DFT results

Ca3WO6 [P21/c] by r2SCAN meta-GGA -> highest LO frequency of the IR-active modes 748 cm^-1
SnLa2O2S3 [Pnma, No. 62] by r2SCAN meta-GGA -> highest LO frequency of the IR-active modes 519 cm^-1